Computed values

Ag2HfSeTe2 (space group No. 36) by r²SCAN => formation energy from the elements -0.57 eV/atom
LiIrTe2 (space group No. 164) by HSE => formation energy from the elements -0.70 eV/atom
TiPtAu2 (space group No. 63) by LAK (remark: doubtful: it includes the strain energy of another functional's geometry) => formation energy from the elements -0.34 eV/atom
TaZrCrMo3 (space group No. 160) by PET-OMat-S (machine-learned potential) => formation energy from the elements -0.05 eV/atom